{"compound": "(101) surface of α-cristobalite SiO2 with 4.9 Q³ silanols/nm²", "system": "gain peak (mostly the antisymmetric deformation of CH3 bonded to N) in the infrared difference spectrum (after less before, reacting groups only, field normal to the surface, 20 cm-1 line width) of the step O-H* + HfCp(NMe2)3 → O-Hf(NMe2)3* + CpH, 1.6 nm² cell", "method": "r2SCAN+rVV10", "remark": "such values missed their lab check in r2SCAN+rVV10; the product may have lower forms", "harmonic normal-mode frequency [cm-1]": 1488}
{"compound": "ordered Ga0.25Al0.75P", "space_group": "P-43m, no. 215", "system": "aluminum-site zirconium (ZrAl), an ordered alloy", "method": "r2SCAN with HSE06 band edges + a polaron self-interaction correction", "remark": "this method missed its lab check on levels", "zero-phonon energy for hole capture at a centre of charge 0 [eV]": 1.54, "Franck–Condon shift for hole capture at charge 0 [eV]": 0.12, "PL band width W(300 K) for hole capture by the 0 state [eV]": 0.18}
{"compound": "bare (101) surface of anatase TiO2", "system": "ordered monolayer of the phosphonic acid C11H26NO3P (R-PO(OH)2 → RPO3H* + H*, R = 11-aminoundecyl, H* on a surface anion)", "method": "rev-vdW-DF2", "remark": "this kind of calculation missed its lab check; at one density or more, protons moved, so the layer isn't quite the equation's product", "energetically most favorable coverage on a per-molecule basis (out of 2.58, 3.45 and 5.17) [molecules/nm²]": 2.58}
{"compound": "Ru(0001), with a quarter layer of O in hcp hollows (2×2)", "system": "C atom (bonded to H and 2 C, and to Ru of the surface; C-C 1.45 to 1.53 Å, C-surface Ru 2.18 Å; one of 2 alike) of intact adsorbed CpH, coverage 0.99 per nm²", "method": "r2SCAN ΔSCF on r2SCAN+rVV10 geometries", "remark": "its lab check passed, but had no case like this; a bond of the surface opens", "binding energy of the C 1s photoemission line (zero at the Fermi level, calibrated using one measured line) [eV]": 283.48}
{"compound": "clean In0.5Ga0.5As(110) surface", "system": "O atom (bonded to C, and to Ga of the surface) of intact adsorbed HCOOH, coverage 0.69 per nm²", "method": "r2SCAN ΔSCF on r2SCAN+rVV10 geometries", "remark": "not checked against measurements; the alloy is an ordered stand-in; less sure, as electrons probably drifted into a level that the hole pulls down", "O 1s BE shift (reference: O attached to C in HCOOH vapor) [eV]": -1.07, "electronic relaxation part of the oxygen 1s XPS shift, referenced to O attached to C in HCOOH vapour [eV]": -2.81}
{"compound": "reaction Sc(Me-amd)Cp2* → Sc(cyclo[CCHCHCHCH])(Me-amd)(Cp)* + H* on Al/Sc-terminated Al3Sc(111) precovered with 6.9 CH3 per nm²", "system": "2.03 nm² cell, Me-amd: N,N'-dimethylacetamidinate", "method": "harmonic transition-state theory on RPBE//rev-vdW-DF2", "remark": "may be too fast, as any rise to the separated fragments isn't counted; the reactant is unbound in this method, so this means little", "log10 of the rate constant of the forward reaction in s⁻¹ at 200 °C": -16.5, "log10 of the rate constant of the forward reaction in s⁻¹ at 300 °C": -11.4, "log10 of the rate constant of the forward reaction in s⁻¹ at 400 °C": -7.8}
{"compound": "α-alumina", "space_group": "R-3c, no. 167", "system": "germanium–silicon defect pair (GeAl–SiAl), charge +1, spin 1/2, about C1 symmetry, nucleus: Al with 6 O at 1.84 to 2.00 Å, 3.43 Å from the atom with the most spin", "method": "r2SCAN on HSE06 geometries", "remark": "this charge is never the stable one", "quadrupole coupling constant C_Q(²⁷Al) [MHz]": -3.29, "∫(ρ↑ − ρ↓) dV over the atom's Voronoi cell [electrons]": 0.003}
{"compound": "the reaction Ir(MeCp)(cod)* → Ir(cod)* + (MeCp)* on Ir(111) precovered with 7.4 O per nm²", "system": "1.61 nm² cell, cod: 1,5-cyclooctadiene", "method": "harmonic transition-state theory on RPBE//rev-vdW-DF2", "remark": "any barrier to entering the layer is left out; DFT didn't follow the whole path; may be too fast, as any rise to the separated fragments isn't counted", "log10 γ (reaction probability per gas-phase collision with the surface, no blocking by the layer, 300 °C)": -22.6}
{"compound": "the aqueous cleavage of the W-O bond of WO2(OH)-OWO2OH (a cluster model of WO3) by HCl", "system": "3 further explicit waters, etchant at 1 mol/L, its parts already together, a path on which the metal first binds the new group", "method": "ωB97M-V/SMD//B3LYP-D4", "remark": "this method missed its lab check; the metal has fewer neighbors than in many solids, so may react far more easily than its film; the metal may hold too few waters; ωB97M-V's barriers on metals are below measured ones; forms with a further bridge, which can be much lower, were left out", "ΔG‡ component at 25 °C from the electronic energy in vacuum [kJ mol⁻¹]": -27.3, "contribution of implicit solvation to the free energy of activation at 25 °C [kJ mol⁻¹]": 78.0, "contribution of the zero-point energy change to the free energy of activation at 25 °C [kJ mol⁻¹]": -6.4, "thermal enthalpy contribution to ΔG‡ at 25 °C [kJ mol⁻¹]": -2.0, "entropic contribution (−TΔS‡) to the Gibbs free energy of activation at 25 °C [kJ mol⁻¹]": 4.4}
{"compound": "ZrSe2(1L)/Al2Se3(1L) stack (polar Al2Se3, α-In2Se3 prototype)", "system": "1×1 on 1×1 cells, the polar layer strained to fit, the polar layer's dipole away from ZrSe2, which lies on its sixfold side", "method": "HSE06 on r2SCAN+rVV10 geometries", "remark": "not checked against measurements", "computed band gap [eV]": 1.18}
{"compound": "inward diffusion of O at the Pt(111) surface", "system": "the most weakly bound atom of an adsorbed layer of 4.2 O atoms/nm² (2 per cell), with the others left on the surface, from its most stable site on the surface to that up to 2.15 Å deep", "method": "BEEF-vdW on rescaled rev-vdW-DF2 geometries", "remark": "not checked against measurements", "overall ΔE‡ (no ZPE correction) [eV]": 1.32}
{"compound": "Mo", "space_group": "Im-3m", "system": "solute Ge on the (110) surface, unreconstructed, with the step along [1-11], on the vicinal (5 4 -1) surface with terraces 11.5 Å wide, one Ge per 8.1 Å of step", "method": "r2SCAN+rVV10 on rescaled PBEsol geometries", "remark": "this method missed its lab check", "terrace-to-step segregation energy (lowest-energy site on each, positive for enrichment at steps) [eV]": 0.36, "change in step line energy upon Ge segregation from the terrace to the step edge [meV/Å]": -44, "log10 enrichment factor of the preferred step site over the preferred terrace site from dilute-limit Boltzmann statistics at 25 °C": 6.0, "log10 enrichment factor of the preferred step site over the preferred terrace site from dilute-limit Boltzmann statistics at 200 °C": 3.8, "log10 enrichment factor of the preferred step site over the preferred terrace site from dilute-limit Boltzmann statistics at 400 °C": 2.7}
{"compound": "alpha-TeO2", "space_group": "P41212", "system": "interstitial Ar", "method": "DD-RSH-CAM", "remark": "the guest may have taken a host atom's site; this charge state isn't settled", "nearest-neighbor Ar-O distance (charge state +2) [Å]": 2.64}
{"compound": "hydroxylated monoclinic ZrO2(-111) surface (4.5 bridging OH/nm²)", "system": "surface O atom (bonded to H and 2 Zr; donating an H bond to Cl; 0.3 Å below the adsorbate-free surface's top heavy atom) beside intact adsorbed BCl3, coverage 0.75 per nm²", "method": "r2SCAN ΔSCF on r2SCAN+rVV10 geometries", "remark": "its lab check passed, but had no case like this; a bond of the surface opens", "binding energy E_b of the oxygen 1s level with respect to the vacuum level of the surface without adsorbates (calibrated to one measured line) [eV]": 535.59, "ΔBE(O 1s) vs. the substrate peak [eV]": 0.93, "initial-state O 1s chemical shift referenced to the substrate signal [eV]": 0.07, "relaxation contribution to the O 1s chemical shift with respect to the substrate peak [eV]": 0.86}
{"compound": "diamond-cubic germanium", "system": "copper at a substitutional site (CuGe), at the measured lattice, charge -2, spin 1/2, about Cs symmetry, nucleus: Ge with 1 Cu at 2.35 Å and 3 Ge at 2.44 to 2.46 Å, with the most spin", "method": "r2SCAN on HSE06 geometries", "remark": "probably depends on the cell's size; sensitive to the k-mesh; the isotropic part lacks core polarization", "isotropic ⁷³Ge hyperfine constant [MHz]": -73.3, "anisotropic ⁷³Ge hyperfine coupling constant b (A∥ = a + 2b) [MHz]": -8.34}
{"compound": "amorphous Ga-Zn oxide (Ga:Zn = 1:5)", "system": "Ga atom (with a share of the trapped electrons; neighbours O at 1.88, 1.89 and 1.97 Å; nearest metal Zn at 2.38 Å; 4.63 Å from the defect) at an O vacancy holding one H (charge -1; as H on metal; the missing O was bonded to 1 Ga and 3 Zn; nearest metals Ga at 1.7 Å, Zn at 1.8 Å, Zn at 2.3 Å, Zn at 2.6 Å and Zn at 3.1 Å)", "method": "HSE06 on r2SCAN geometries", "remark": "such values missed their lab check; a learned potential made the glass; it may ionize in a larger cell; metals trap two of the electrons, and in HSE06 such forms are almost never as stable as charge +1", "⁷¹Ga C_Q [MHz]": -26.4, "EFG tensor asymmetry": 0.85}
{"compound": "pristine Au(111)", "system": "surface Au atom (bonded to 9 Au, and to Si of the adsorbate; 0.2 Å above the adsorbate-free surface's top heavy atom) beside the adsorbed product of the step SiMe3(NMe2) → SiMe3* + NMe2*, coverage 0.86 per nm²", "method": "RPBE ΔSCF on r2SCAN+rVV10 geometries", "remark": "its lab check passed, but had no case like this; the real surface's full reconstruction is left out; the product may have lower forms", "binding energy of the Au 4f7/2 photoemission line (zero at the Fermi level, calibrated using one measured line) [eV]": 84.18, "ΔBE(Au 4f7/2) vs. the substrate peak [eV]": 0.24}
{"compound": "gaseous W(CO)4(thf)", "system": "name: tetracarbonyl(tetrahydrofuran)tungsten", "method": "ωB97M-V//ωB97X-D3(BJ)", "energy of the optimised cation relative to the vertically ionised molecule [eV]": -0.28, "ΔE_relax (anion, neutral geometry → anion geometry) [eV]": -0.28}
{"compound": "clean GaN(10-10)", "system": "recoil ejection of Ga from the surface, kick along the outward normal to the Ga atom, which has 4 Ga-N bonds to the surface and lies 0.82 Å below the highest atom, 0.99 nm² cell at 0 K", "method": "r2SCAN molecular dynamics", "remark": "not checked against measurements", "recoil energy at the ejection threshold [eV]": 13.8, "threshold recoil energy divided by the unrelaxed removal energy": 1.30}
{"compound": "beta-silicon nitride", "system": "phosphorus–oxygen defect pair (P_Si–O_i), net spin 1 μB at charge 0 and 0 μB at charge -1", "method": "HISS", "remark": "it has rearranged away from the named sites; from an extrapolated curve; such barriers missed their lab check, and real ones can be far lower", "hole capture barrier E_b (classical, CCD, initial charge state q = -1) [eV]": 0.42}
{"compound": "surface reaction TiCl4* → TiCl3* + Cl* on aluminum-terminated Al3Ti(110) precovered with 7.1 CH3/nm²", "system": "1.4 nm² cell", "method": "RPBE//rev-vdW-DF2", "remark": "the layer has a lower arrangement that the search missed; the surface itself rearranges; the layer rearranges into a higher form than its reference, and a lower one may exist; the search may have missed a lower arrangement of the layer; the layer is metastable; getting through the layer probably has a higher barrier; only an estimate, as no saddle converged", "TS energy vs. gas-phase reactant [eV]": 2.62}
{"compound": "4H-SiC", "space_group": "P63mc", "system": "Al on Si's site next to Ge on Si's site, 4H polytype, charge 0, spin 1/2, on the hexagonal site of Si and the hexagonal site of Si, about C1 symmetry, nucleus: Si with 4 C at 1.88 to 1.89 Å, 7.88 Å from the atom with the most spin", "method": "HSE06", "remark": "probably depends on the cell's size; rough, as it's sensitive to the k-mesh; the isotropic part lacks core polarization", "isotropic HFCC of ²⁹Si [MHz]": 15.6, "anisotropic HF interaction constant b for ²⁹Si (defined by A∥ = a + 2b) [MHz]": -2.45}
{"compound": "In-Ga-Zn oxide (amorphous, 4:2:3 metal atomic ratio)", "system": "O atom (of a hydroxyl; neighbours Ga at 1.89 Å (which has 5 O), Zn at 1.93 Å (4 O); H at 0.995 Å; 0.99 Å from the defect) at interstitial H (charge +1; as a hydroxyl; nearest metals Ga at 2.3 Å, Zn at 2.4 Å, Ga at 2.8 Å, In at 3.1 Å and Zn at 3.2 Å), 1 eV broadening, energy scale calibrated to ZnO's measured peak", "method": "r2SCAN with a full core hole", "remark": "not checked against measurements; a learned potential made the glass", "peak photoabsorption cross section in the single-peaked O K-edge spectrum [Mb]": 1.48}
{"compound": "the reaction CHCHCHCCHCH* → CHCHCCHCHC* + H* on Rh(100)", "method": "harmonic transition-state theory on optB88-vdW//rev-vdW-DF2", "remark": "the same calculation in rev-vdW-DF2 missed its lab check on barriers", "log10 of the rate constant of the forward reaction in s⁻¹ at 200 °C": 7.1, "log10 of the rate constant of the forward reaction in s⁻¹ at 300 °C": 8.2, "log10 of the rate constant of the forward reaction in s⁻¹ at 400 °C": 9.0, "log10 k_b (s⁻¹ per site, unit coverages) at 300 °C": 6.3}
{"compound": "amorphous form of In2O3", "system": "In atom (bonded to 6 O; 2.69 Å from the defect) at interstitial H (charge +1; as a hydroxyl; nearest metals In at 2.4 Å, In at 2.7 Å, In at 2.7 Å, In at 2.8 Å and In at 2.8 Å)", "method": "r2SCAN", "remark": "not checked against measurements; a learned potential made the glass; without the cell's charged background, about 0.2 eV higher per unit of positive charge; with the core hole its sign may differ", "initial-state In 1s core-level shift (CLS) from the mean In binding energy in the defect-free film [eV]": 0.26, "initial-state In 1s core-level binding energy shift relative to the same atom in the defect-free structure [eV]": -0.11}
{"compound": "wurtzite AlN", "space_group": "P63mc", "system": "Mn on Al's site, charge -1, spin 5/2, about C3v symmetry, nucleus: Al with 4 N at 1.85 to 1.90 Å, 3.09 Å from the atom with the most spin, mean of 3 alike", "method": "HSE06", "remark": "the isotropic part lacks core polarization", "smallest-magnitude principal component of A(²⁷Al) [MHz]": 1.69, "intermediate-magnitude principal component of A(²⁷Al) [MHz]": 1.97, "²⁷Al principal hyperfine constant A_ii (largest in magnitude) [MHz]": 3.79}
{"compound": "bare (001) surface of monoclinic HfO2", "system": "F atom (bonded to Xe) of intact adsorbed XeF2, coverage 0.95 per nm²", "method": "r2SCAN ΔSCF on r2SCAN+rVV10 geometries", "remark": "its lab check passed, but had no case like this; the surface is metastable, as it has a lower form; at best metastable, as a reacted form is lower; less sure, as electrons probably drifted into a level that the hole pulls down", "binding energy E_b of the fluorine 1s level with respect to the vacuum level of the surface without adsorbates (calibrated to one measured line) [eV]": 690.55}
{"compound": "aqueous cleavage of the Si-O bond of Si-OH at a corner of the cube Si8O12, whose other corners bear H (a cluster model of SiO2) by HF2⁻", "system": "3 further explicit waters, etchant at 1 mol/L, associative path", "method": "PBE0-D3(BJ)/SMD//B3LYP-D4", "remark": "this method missed its lab check", "effective activation Gibbs energy at 25 °C (maximum rise above the lowest preceding minimum, reactants included) [kJ mol⁻¹]": 62.6, "base-10 logarithm of the per-bond Eyring rate in s⁻¹ at 25 °C and an etchant concentration of 1 mol L⁻¹": 1.8}
{"compound": "Ge atom inserted into amorphous NbN", "system": "relaxed from the largest voids, mean over sites", "method": "RPBE on r2SCAN geometries", "remark": "not checked against measurements; a learned potential made the glass; the glass settled further at some sites", "heat of solution relative to bulk Ge [eV]": 1.33}
{"compound": "pristine surface of amorphous InGaZnO4", "system": "N atom (bonded to 2 C and Ta, and to Zn of the surface) of intact adsorbed Ta(NMe2)5, coverage 0.86 per nm²", "method": "PBEsol ΔSCF on r2SCAN+rVV10 geometries", "remark": "not checked against measurements; one small patch, and a learned potential made the glass; partly dissociated, with a bond stretched by over 18%; at best metastable, as a reacted form is lower; a bond of the surface opens", "shift of the N 1s binding energy relative to N bonded to 2 C and Ta in gaseous Ta(NMe2)5, mean over 5 alike atoms [eV]": 0.76}
{"compound": "hydrogen-passivated Si(100)-2×1 surface with a single H on every dimer atom", "system": "C atom (in C5H12CuNO; bonded to 3 H and N; one of 2 alike) of the adsorbed product of the step Si-H* + Cu(dmap)2 → Si-Cu(dmap)* + Hdmap (dmap = 1-dimethylamino-2-propoxo), coverage 0.85 per nm²", "method": "r2SCAN+rVV10", "remark": "the product may have lower forms", "shortest C-H bond distance [Å]": 1.09, "maximum bond distance r_max(C–H) [Å]": 1.10, "internuclear distance of the carbon-nitrogen bond [Å]": 1.47, "height along the surface normal, measured from the adsorbate-free slab's topmost heavy atom [Å]": 3.0}
{"compound": "T-phase (P42/nmc) Hf0.5Zr0.5O2 (101) film with 6 layers of metal ions and vacuum on both sides", "system": "indexed on a 3.6 × 3.6 × 5.2 Å cell, Hf and Zr in alternate planes, bare, doped with 1 La for Hf and 1 F for O per 45 Å² cell, dopants in the outermost cation layer", "method": "r2SCAN+rVV10", "remark": "not checked against measurements; the doped film is only metastable; the k-mesh can miss a band edge", "ionization energy of the surface near the dopants [eV]": 6.67, "ionization energy I of the face farther from the dopants [eV]": 7.15, "EA (surface nearest the dopants) [eV]": 2.33, "electron affinity (EA) at the face farther from the dopants [eV]": 2.81, "computed band gap (counting any surface states) [eV]": 4.34}